DFT results

Within HSE06+D3(BJ), an S vacancy with added H near the interface of amorphous Al2O3 on monolayer MoS2 (1.5 Å into the monolayer MoS2 from interface 1) (remark: one site in one model; this method missed its lab check) is found to have a trap energy above the valence band of 1L MoS₂, 0/-1 transition of 1.36 eV.